Al₂Ge₂Te₅ (#164) by r2SCAN+D4 -> mass per unit volume 5.10 g/cc, formation energy ΔEcp relative to the most competing phases 60 meV/atom